Computed values

According to rev-vdW-DF2, N-terminated ε-TaN(10-11) with Cu in place of one N atom 2.4 Å below the surface (remark: this method missed its lab check on pure metals) has an E_subst(Cu_N) relative to Cu(s) and NH3(g) − 3/2 H2 of 5.83 eV and a segregation energy E_seg with respect to the same type of site at a depth of 4.8 Å (negative if this site is favoured) of -0.85 eV.

At the rev-vdW-DF2 level, a 5-atom Ru cluster on the bare GaN(10-10) surface (prior to any reaction with the substrate) (remark: the same calculation in r2SCAN+rVV10 missed its lab check; a larger cell may hold a lower, longer shape) shows an energy of the non-flat (heaped or upright) geometry referenced to the flat-lying geometry of 0.80 eV.